Computed values

the gas-phase ligand exchange between Ta(N(CH₃)₂)5 and Al(CH₃)₃ yielding Ta(N(CH₃)₂)4(CH₃) and Al(N(CH₃)₂)(CH₃)₂ was studied in ωB97M-V//ωB97X-D3(BJ) (remark: not checked against measurements), where its reaction enthalpy at 298 K equals -5.3 kJ/mol, its Gibbs energy of reaction at 100 °C and 1 bar equals -10.9 kJ/mol, its Gibbs energy of reaction at 200 °C and 1 bar equals -12.4 kJ/mol, its Gibbs energy of reaction at 300 °C and 1 bar equals -14.0 kJ/mol and its Gibbs energy of reaction at 400 °C and 1 bar equals -15.5 kJ/mol.
the homogeneous gas reaction in which RuF₅ and SiH₂I₂ swap ligands to yield RuF₄I and SiH₂FI was studied in PBE0-D3(BJ)//ωB97X-D3(BJ) (remark: not checked against measurements), where its reaction enthalpy at 298 K equals -162.8 kJ/mol.
Within r²SCAN-D4//ωB97X-D3(BJ), the gas-phase reaction Zr(N(CH₃)₂)4 + CH₃ → Zr(CH₃NCH₂)(N(CH₃)₂)3 + CH₄ (remark: the same calculation in ωB97M-V missed its lab check on transition metals' reaction enthalpies) is found to have a reaction enthalpy at 298 K of -68.4 kJ/mol.
the insertion channel of the gas-phase SiHCl + SiH(CH₃)₃ reaction leading to CH₃SiH(CH₃)SiHClCH₃ was studied in r²SCAN-D4//ωB97X-D3(BJ), where its reaction enthalpy at 298 K equals -209.4 kJ/mol.
the protolytic elimination of HCl from MoO₂Cl₂ + HBr to form MoO₂BrCl in the gas phase was studied in PBE0-D3(BJ)//ωB97X-D3(BJ) (remark: the same calculation in ωB97M-V missed its lab check on transition metals' reaction enthalpies), where its reaction enthalpy at 298 K equals -5.6 kJ/mol.
the gas-phase protolysis Si(CH3)(N(CH3)2)(OCH3)2 + CH3OH → Si(N(CH3)2)(OCH3)3 + CH4 was studied in r²SCAN-D4//ωB97X-D3(BJ), where its reaction enthalpy at 298 K equals -118.6 kJ/mol.
Within CCSD(T)//ωB97X-D3(BJ), the protolytic elimination of HCl from ZrH₃Cl + H₂ to form ZrH₄ in the gas phase (remark: the same calculation in ωB97M-V missed its lab check on transition metals' reaction enthalpies) is found to have a reaction enthalpy at 298 K of 217.0 kJ/mol.
H + Si(CH₃)₄ → H₂ + Si(CH₂)(CH₃)₃ (abstraction, gas phase) was studied in PW6B95-D3(BJ)//ωB97X-D3(BJ), where its reaction enthalpy at 298 K equals -9.1 kJ/mol.
Ir(EtCp)(CO)2 + NH₂ → Ir(cyclo[C(CH₂CH₂)CHCHCHCH])(CO)₂ + NH₃ in the gas phase was studied in r²SCAN-D4//ωB97X-D3(BJ) (remark: the same calculation in ωB97M-V missed its lab check on transition metals' reaction enthalpies), where its reaction enthalpy at 298 K equals -27.2 kJ/mol.
the protolytic elimination of HBr from MoO₂(NH₂)Br + NH₃ to form MoO₂(NH₂)₂ in the gas phase was studied in PW6B95-D3(BJ)//ωB97X-D3(BJ) (remark: the same calculation in ωB97M-V missed its lab check on transition metals' reaction enthalpies), where its reaction enthalpy at 298 K equals 68.4 kJ/mol.
Within PBE0-D3(BJ)//ωB97X-D3(BJ), the gas-phase ligand exchange In(C2H5)2F + Zn(C2H5)2 → In(C2H5)3 + Zn(C2H5)F (remark: not checked against measurements) is found to have a reaction enthalpy at 298 K of 7.8 kJ/mol.
Within r²SCAN-D4//ωB97X-D3(BJ), the protolytic elimination of HCl from Ni(NH₂)Cl + NH₃ to form Ni(NH₂)₂ in the gas phase (remark: the same calculation in ωB97M-V missed its lab check on transition metals' reaction enthalpies) is found to have a reaction enthalpy at 298 K of 99.8 kJ/mol.